Crystal, Symmetry, Case, Theory, Remark, Result
In_Pd in Pd(100) (site depth 1.9 Å), -, -, BEEF-vdW on rescaled rev-vdW-DF2 geometries, the same calculation in rev-vdW-DF2 missed its lab check on pure metals, "reaction energy of In-for-Pd substitution by InH₃ gas, with 3/2 H₂(g) and solid Pd as by-products -4.07 eV; energy change on moving the impurity to this site from an equivalent site 3.9 Å below the surface -0.09 eV"
RuAl, Pm-3m, "in uniaxial strain normal to (111), lateral lattice held", r²SCAN, "run without spin, though a magnetic state lies lower at the highest stress; past the first instability in r2SCAN", length of the most stretched Ru–Al bond at 18% tensile strain 3.046 angstrom; length of the most stretched Ru–Al bond at 21% tensile strain 3.124 angstrom; length of the most stretched Ru–Al bond at 24% tensile strain 3.201 angstrom; length of the most stretched Ru–Al bond at 27% tensile strain 3.279 angstrom; length of the most stretched Ru–Al bond at 30% tensile strain 3.356 angstrom; length of the most stretched Ru–Al bond at 33% tensile strain 3.434 angstrom
reaction Ta(N(CH3)2)5(g) + 3 Al(CH3CH(CH2)CH3)3(g) → Al3Ta(s) + 9/2 CH3CH(CH3)CH3(g) + 9/2 CH3C(CH2)CH3(g) + 5 CH3NCH2(g) + 5/2 H2(g), -, -, r2SCAN+rVV10//rev-vdW-DF2, "this method missed its lab check, putting depositions too far uphill", "electronic energy change of the reaction, ΔE 6.38 eV; reaction Gibbs energy at 200 °C with all gaseous species at partial pressures of 1 bar -3.72 eV; reaction Gibbs energy at 300 °C with all gaseous species at partial pressures of 1 bar -5.58 eV; reaction Gibbs energy at 400 °C with all gaseous species at partial pressures of 1 bar -7.44 eV"
amorphous In-Ga-Zn-O (In:Ga:Zn = 1:3:2), -, "Ga atom (bonded to 5 O; 3.91 Å from the defect) at an O vacancy (charge 0; the missing O was bonded to 2 In, 1 Ga and 1 Zn; nearest metals In at 1.4 Å, Ga at 1.6 Å, In at 2.5 Å, Zn at 2.6 Å and Ga at 3.7 Å)", LAK on r2SCAN geometries, "such values missed their lab check; a learned potential made the glass; the sign means little, as η is near 1", ⁷¹Ga C_Q -10.7 MHz
B2 TiRu, Pm-3m, r2SCAN structure, HSE06 + Boltzmann transport with a constant mean free path, the same calculation in r2SCAN missed its lab check, Hall carrier density at 295 K from the absolute value of the average Hall coefficient 1.90 ×10²² cm⁻³; Hall mobility μH at 295 K per nanometer of mean free path 1.50 cm2/V·s
amorphous In-Ga-Zn-O (In:Ga:Zn = 1:2:1), -, "O atom (neighbours Ga at 1.81 Å (which has 3 O), Zn at 1.98 Å (4 O), In at 2.12 Å (5 O); 2.99 Å from the defect) at an O vacancy (charge +1; the missing O was bonded to 1 In, 2 Ga and 1 Zn; nearest metals Ga at 1.8 Å, In at 1.9 Å, Ga at 2.1 Å, Zn at 2.5 Å and Zn at 3.5 Å)", r²SCAN, a learned potential made the glass; this form is never the stable one in HSE06, s-orbital spin population in the atom's PAW sphere 0.004 electrons; p-projected spin density integrated over the atomic PAW sphere 0.068 electrons
single gas-phase pair of neutral In and Sb atoms, -, "most stable electronic state found, E = 0 for the dissociated atoms", scalar-relativistic Hartree-Fock, not checked against measurements, interaction energy at a separation of 0.35 Å 9293.6 eV; interaction energy at a separation of 0.4 Å 6471.3 eV; interaction energy at a separation of 0.45 Å 4710.7 eV; interaction energy at a separation of 0.5 Å 3512.5 eV; interaction energy at a separation of 0.6 Å 2003.7 eV; interaction energy at a separation of 0.7 Å 1167.1 eV
single gas-phase pair of neutral Zr and Lu atoms, -, "most stable electronic state found, E = 0 for the dissociated atoms", scalar-relativistic CCSD(T), not checked against measurements, interaction energy at a separation of 0.35 Å 9585.8 eV; interaction energy at a separation of 1.2 Å 86.48 eV; interaction energy at a separation of 1.3 Å 55.73 eV; interaction energy at a separation of 1.4 Å 36.04 eV; interaction energy at a separation of 1.5 Å 23.01 eV; interaction energy at a separation of 1.6 Å 14.43 eV
OH-terminated amorphous SiO₂ (4.1 OH nm⁻²), -, "reaction [C5H13O2Si]* + Ru(tmm)(CO)3 → [C5H13O2Si]Ru(tmm)(CO)2* + CO (Ru(tmm)(CO)3 = tricarbonyl(trimethylenemethane)ruthenium) at a full inhibitor layer of trimethoxy(propyl)silane (bound by Si(nPr)(OMe)3 + H* → SiC5H13O2* + CH4O; 2.8 per nm²), 10 Pa gas pressure, 1.45 nm² cell", transition-state theory on optB88-vdW//r2SCAN+rVV10, not checked against measurements; an unconfirmed saddle; one patch of a glass that a learned potential made; the separated products may be too high; the slab has a lower form; with estimated vibrations, "log10(net TOF / s⁻¹) at 150 °C, without competing reactions -14.3; log10(net TOF / s⁻¹) at 250 °C, without competing reactions -11.9; log10(net TOF / s⁻¹) at 350 °C, without competing reactions -10.3"
dissociation of adsorbed CH₃CH(CH₃)OH into adsorbed CH₃C(CH₃)OH and H on Ir(111), -, -, optB88-vdW//rev-vdW-DF2, not checked against measurements, ΔE of reaction with adsorbates at infinite separation -0.10 eV
Al self-diffusion along the Σ19 (331)[1-10] symmetric tilt grain boundary in fcc Al, -, -, RPBE, the same calculation in r2SCAN missed its lab check; may depend on the cell's width, "activation energy for diffusion along [116̄] (including any defect formation energy) 0.87 eV; activation energy difference relative to bulk diffusion, along the easiest direction -0.61 eV"
bond breaking in a free GaS molecule to give neutral Ga and S atoms, -, -, CCSD(T)//ωB97X-D3(BJ), not checked against measurements, bond dissociation energy (BDE) at 0 K 3.52 eV
theta-CuGa2, P4/mmm, -, GGA-PBEsol, not checked against measurements, Fermi surface area (both spin channels included) 31.7 Å⁻²; ⟨vF⟩ 12.3 ×10⁵ m/s; Fermi-level DOS per atom 0.249 states/(eV atom)
monoclinic (P21/c) HfO₂ with Gd on 6.25% and Si on 3.12% of cation sites and compensating vacancies on 1.56% of O sites, -, "σ = 0, single SQS configuration, Hf₂₉Gd₂SiO₆₃", GGA-PBEsol, -, "εr^S (static, mean) 18.4; lowest principal static dielectric constant at constant strain 15.6; ε2^S (static, ε1^S ≤ ε2^S ≤ ε3^S, principal values) 18.4; highest principal component of the static clamped-strain permittivity 21.1"
Ca-Hf co-doped wurtzite AlN with 8.33% Ca and 8.33% Hf on the cation sites, -, "(0001)-oriented film at +1% biaxial strain, single Al₄₀Ca₄Hf₄N₄₈ special quasirandom structure, monodomain", GGA-PBEsol, not checked against measurements, stiffness tensor element c11 298 GPa; stiffness tensor element c12 126 GPa; stiffness tensor element c13 114 GPa; stiffness tensor element c33 241 GPa; stiffness tensor element c44 98 GPa
wurtzite Al₀.₆₇Sc₀.₃₃N alloyed with B at 12.5% of the cation sites, -, "zero stress, single Al₂₆Sc₁₆B₆N₄₈ SQS, monodomain state", LDA, not checked against measurements, "e33 piezoelectric coefficient 2.86 C/m²; e31 piezoelectric coefficient -0.81 C/m²; e15 piezoelectric coefficient -0.24 C/m²; clamped-film piezoelectric coefficient e31,f -3.12 C/m²"